Simulation summary

| Compound | Symmetry | Case | Method | Remark | Result |
|---|---|---|---|---|---|
| tetragonal Zn₅In₂S₈ | No. 119 | - | PBEsol+D3 | doubtful: it includes the strain energy of another functional's geometry | E_form -0.7 eV per atom |
| In5As4Sb | I-4m2 | +1.6% uniaxial strain along [001] | HISS+SOC | - | mean atomic volume 29 Å³/atom |